{"compound": "monoclinic Nb2Y5O12", "space_group": "C2/m", "method": "r²SCAN", "mean Nb–neighbor distance (6 nearest neighbors) [Å]": 2.018}
{"compound": "orthorhombic VNbO4", "space_group": "Pmc2_1", "method": "r²SCAN", "mean Nb–neighbor distance (6 nearest neighbors) [Å]": 1.995}
{"compound": "monoclinic SnNb2O6", "space_group": "C2/m", "method": "HSE", "mean Nb–neighbor distance (6 nearest neighbors) [Å]": 2.016}
{"compound": "monoclinic Sn3NbTaS7Se3", "space_group": "Cm", "method": "r2SCAN+D3(BJ)", "mean Nb–neighbor distance (6 nearest neighbors) [Å]": 2.535, "mean Ta–neighbor distance (6 nearest neighbors) [Å]": 2.500}
{"compound": "monoclinic VNb3N5", "space_group": "Cm", "method": "r²SCAN", "mean Nb–neighbor distance (6 nearest neighbors) [Å]": 2.139, "mean V–neighbor distance (6 nearest neighbors) [Å]": 2.114}
{"compound": "orthorhombic Cu2Co4Nb3Ti", "space_group": "Amm2", "method": "r²SCAN", "mean Nb–neighbor distance (6 nearest neighbors) [Å]": 2.507}